First-principles data

GGA-PBEsol gives CoFeAs2 (space group Pmn21, No. 31) (biaxially strained by +2.4% in the (001) plane, cell otherwise fixed) a mean distance to the nearest neighbour of 2.311 Å, a shortest distance from Fe to its first shell of neighbours of 2.315 Å and a longest distance from Fe to its first shell of neighbours of 2.912 Å.
r²SCAN+D3(BJ) gives MoSTe (space group R3m, No. 160) (biaxially strained by -2.4% in the (0001) plane, cell otherwise fixed) a mean distance to the nearest neighbour of 2.501 Å, a shortest distance from Mo to its first shell of neighbours of 2.403 Å and a longest distance from Mo to its first shell of neighbours of 2.696 Å.
GGA-PBE predicts that SnSrO3 (space group Pm-3m, No. 221) (lattice parameters set to BaSnO3 values) has a mean distance to the nearest neighbour of 2.264 Å and a mean distance from the Sr site to its 12 nearest neighbours of 2.957 Å.
r²SCAN predicts that BaCoF4 (space group Cmc21) (+1% biaxial strain in the (001) plane, other dimensions held) has a mean distance to the nearest neighbour of 2.125 Å, a shortest distance from Ba to its first shell of neighbours of 2.643 Å and a longest distance from Ba to its first shell of neighbours of 2.829 Å.
GGA-PBE gives Al3GaO6 (space group R3, No. 146) (strained +6.75% in shear between [1-100] and [11-20]) a mean distance to the nearest neighbour of 1.868 Å, a shortest distance from Ga to its first shell of neighbours of 1.903 Å and a longest distance from Ga to its first shell of neighbours of 2.155 Å.
GGA-PBE predicts that Co2LaAs2 (space group I4/mmm, No. 139) (lattice parameters set to LaPd2As2 values) has a mean distance to the nearest neighbour of 2.629 Å and a mean distance from the Co site to its 4 nearest neighbours of 2.433 Å.
GGA-PBEsol gives ZnAuP3 (space group C2/m, No. 12) (uniaxially strained by +3% along [100], zero transverse strain) a mean distance to the nearest neighbour of 2.300 Å, a shortest distance from Au to its first shell of neighbours of 2.334 Å and a longest distance from Au to its first shell of neighbours of 2.334 Å.
GGA-PBE predicts that A15 GaV3 (space group Pm-3n, No. 223) (strained +5.4% in shear between [001] and [110]) has a mean distance to the nearest neighbour of 2.464 Å, a shortest distance from V to its first shell of neighbours of 2.394 Å and a longest distance from V to its first shell of neighbours of 3.095 Å.
GGA-PBEsol predicts that NiAg (space group R-3m) (on the lattice of NiCu) has a mean distance to the nearest neighbour of 2.477 Å and a mean distance from the Ag site to its 12 nearest neighbours of 2.483 Å.
GGA-PBE gives a sheet of GaSbTe3 a mean distance to the nearest neighbour of 2.818 Å, a height between the outermost atoms of 7.361 Å, a lattice constant a of 4.142 Å, a lattice constant b of 7.202 Å and a mean distance from the Ga site to its 6 nearest neighbours of 3.005 Å.
r²SCAN predicts that NbCu3Se2S2 (space group Cmm2, No. 35) (biaxially strained by +1% in the (001) plane, cell otherwise fixed) has a mean distance to the nearest neighbour of 2.356 Å, a shortest distance from Se to its first shell of neighbours of 2.440 Å and a longest distance from Se to its first shell of neighbours of 2.494 Å.
GGA-PBE predicts that Fe4MnNb (space group P-6m2, No. 187) (biaxially strained by +3% in the (0001) plane, cell otherwise fixed) has a mean distance to the nearest neighbour of 2.535 Å, a shortest distance from Mn to its first shell of neighbours of 2.813 Å and a longest distance from Mn to its first shell of neighbours of 2.978 Å.
GGA-PBE predicts that Co3FeB4 (space group Pm, No. 6) (uniaxially strained by +1.5% along [001], zero transverse strain) has a mean distance to the nearest neighbour of 1.964 Å, a shortest distance from B to its first shell of neighbours of 1.826 Å and a longest distance from B to its first shell of neighbours of 1.832 Å.
GGA-PBEsol predicts that VFe (space group Pm-3m) (-1.5% biaxial strain in the (001) plane, other dimensions held) has a mean distance to the nearest neighbour of 2.434 Å, a shortest distance from Fe to its first shell of neighbours of 2.434 Å and a longest distance from Fe to its first shell of neighbours of 2.434 Å.
GGA-PBEsol gives GaIn5AsP2Sb3 (space group Pm, No. 6) (strained +5.4% in shear between [010] and [001]) a mean distance to the nearest neighbour of 2.601 Å, a shortest distance from As to its first shell of neighbours of 2.627 Å and a longest distance from As to its first shell of neighbours of 2.667 Å.
GGA-PBE predicts that a 2D form of WSeTe (under an in-plane biaxial strain of +3%) has a mean distance to the nearest neighbour of 2.640 Å, a height between the outermost atoms of 3.419 Å, a shortest distance from W to its first shell of neighbours of 2.588 Å and a longest distance from W to its first shell of neighbours of 2.744 Å.
GGA-PBE gives Y2O3 (space group R-3c, No. 167) (lattice parameters set to In2O3 values) a mean distance to the nearest neighbour of 2.160 Å and a mean distance from the Y site to its 6 nearest neighbours of 2.226 Å.
GGA-PBE predicts that Al3InP2As2 (space group Pmm2, No. 25) (lattice parameters set to GaAl3P2As2 values) has a mean distance to the nearest neighbour of 2.402 Å and a mean distance from the In site to its 4 nearest neighbours of 2.545 Å.
GGA-PBEsol predicts that Sc2AlGaN4 (space group P3m1) (-3.6% uniaxial strain along [1-100], other dimensions held) has a mean distance to the nearest neighbour of 1.937 Å, a shortest distance from Ga to its first shell of neighbours of 1.932 Å and a longest distance from Ga to its first shell of neighbours of 1.979 Å.
GGA-PBEsol gives a 2D form of GeSSe (lattice parameters set to SnSSe values) a mean distance to the nearest neighbour of 2.543 Å, a height between the outermost atoms of 2.757 Å and a mean distance from the Ge site to its 6 nearest neighbours of 2.555 Å.
r²SCAN gives WTeMo2O12 (space group P4, No. 75) (biaxially strained by -2.25% in the (100) plane, cell otherwise fixed) a mean distance to the nearest neighbour of 1.838 Å, a shortest distance from Te to its first shell of neighbours of 1.876 Å and a longest distance from Te to its first shell of neighbours of 1.894 Å.
GGA-PBE predicts that a 2D form of Sb2Te3 has a mean distance to the nearest neighbour of 3.053 Å, a height between the outermost atoms of 7.403 Å, a lattice constant a of 4.318 Å and a mean distance from the Sb site to its 6 nearest neighbours of 3.107 Å.
PBE+D3(BJ) predicts that PdTeSe (space group P3m1) (+3% biaxial strain in the (0001) plane, other dimensions held) has a mean distance to the nearest neighbour of 2.648 Å, a shortest distance from Pd to its first shell of neighbours of 2.625 Å and a longest distance from Pd to its first shell of neighbours of 2.695 Å.
rev-vdW-DF2 predicts that Sn2SeCTe5 (space group P3m1) (on the lattice of Ge2SeCTe5) has a mean distance to the nearest neighbour of 2.804 Å.